{"formula": "SiOCH model surface of methylated a-SiO2 (2.8 Si-CH3/nm², 1.4 OH/nm²)", "case": "reaction C2H3O2* + NH3 → AcOH + NH2* at a full inhibitor layer of acetic acid (bound by AcOH + OH* → C2H3O2* + H2O; 0.7 per nm²), simulation cell cross-section 1.45 nm²", "xc": "HSE06-D3(BJ)//r2SCAN+rVV10", "remark": "r2SCAN+rVV10 missed its lab check on layers' densities and losses; one patch of a glass that a learned potential made; the slab may have a lower form", "activation energy from the adsorbed state [eV]": 0.68, "transition-state energy relative to the separated reactants [eV]": 0.33, "reaction energy to the adsorbed products, relative to the separated reactants [eV]": -0.15, "overall energy change of reaction from isolated reactants to isolated products [eV]": 0.38, "energy required to desorb the gaseous product [eV]": 0.53}
{"formula": "Si(100)-(2×1), with one H on each dimer atom", "case": "reaction Si-H* + SiH2I2 → Si-SiH2I* + HI (ligand exchange on a hydrogen-ended surface), 1.18 nm² cell", "xc": "r2SCAN+rVV10", "remark": "not checked against measurements", "activation barrier relative to the adsorbed state [eV]": 1.55, "transition-state energy relative to the separated reactants [eV]": 1.18, "Ea,rev (from adsorbed products) [eV]": 0.95, "overall energy barrier including desorption (largest rise from any state to a later one) [eV]": 1.55}